Computed values

Calculations on SnGeSi2O8 (space group C2) with PBE0 (remark: doubtful: it includes the strain energy of another functional's geometry) yield a mixing energy relative to SnSiO4 and GeSiO4 in the C2221 structure of 1.214 meV/atom.